DFT results

Compound & Symmetry & Case & Theory & Remark & Formation enthalpy [eV/atom] \\
\hline
MgPbSSe & R3m & - & PET-OMAD-S (machine-learned potential) & - & -0.92 \\
Ba$_4$Hg$_2$AsP$_3$ & P1 & P1 ordered phase, 38% dissimilar pairs & MACE-MPA-0 (machine-learned potential) & - & -0.81 \\
CoNiCu6 & P4/mmm & - & DFT (PBEsol) & - & 0.10 \\
Ca3Ga4Al2 & C2/m & - & SOGGA11 & - & -0.53 \\
MgHg$_2$WN$_4$ & I$\bar{4}$2m & - & PET-MAD-S 1.6 (machine-learned potential) & - & -0.04 \\
MnNi$_3$Se$_2$S$_2$ & Cmm2 & - & r2SCAN meta-GGA & - & -0.46 \\
SnGeS$_2$Se$_2$ & Cm & - & DFT-LDA & doubtful: it includes the strain energy of another functional's geometry & -0.30 \\
MgMoN$_2$ & R$\bar{3}$m & - & DFT (PBEsol) & - & -0.79 \\
InGaN$_2$ & P$\bar{3}$m1 & - & HSE06 hybrid DFT & doubtful: it includes the strain energy of another functional's geometry & 0.05 \\
RuWO$_5$ & C2/c & - & HSE06 hybrid DFT & doubtful: it includes the strain energy of another functional's geometry & -1.31 \\
Ca$_2$IrO$_4$ & I4/mmm & - & DFT (PBEsol) & - & -2.01 \\
Co3Pd2Ni3 & P3m1 & - & HSE06 hybrid DFT & doubtful: it includes the strain energy of another functional's geometry & 0.02 \\
SrCaPt$_2$Al$_6$ & Amm2 & - & r2SCAN+rVV10 & - & -0.72 \\
WOBr$_2$I$_2$ & P1 & - & DFT-LDA & doubtful: it includes the strain energy of another functional's geometry & -1.14 \\
Ti3RuCoCu & I4/mmm & I4/mmm order with 80% unlike pairs & DFT (PBEsol) & - & -0.39 \\
Sn$_4$AlC$_2$Se & P$\bar{6}$m2 & - & r2SCAN meta-GGA & - & 0.69 \\
Pt$_2$SiGe$_2$ & R3m & - & SCAN & doubtful: it includes the strain energy of another functional's geometry & 0.00 \\
SrPdZnAs2 & I-4m2 & - & PET-MAD-S 1.6 (machine-learned potential) & - & -0.74 \\
Y$_2$Rh$_6$Al$_3$B & P$\bar{6}$m2 & - & MACE-MPA-0 (machine-learned potential) & - & -0.81 \\
HgAt$_2$ & I$\bar{4}$2d & - & DFT-LDA & - & -0.36 \\
WSiSe & P4/nmm & - & mBEEF & doubtful: it includes the strain energy of another functional's geometry & 0.03 \\
PtLi$_8$ & I4/mmm & - & PET-OMAD-S (machine-learned potential) & - & -0.16 \\
NaIn2I3 & Immm & - & LAK & - & -1.06 \\
C$_{18}$H$_{12}$Br$_4$ & P$\bar{1}$ & - & r2SCAN+rVV10 & - & -0.01 \\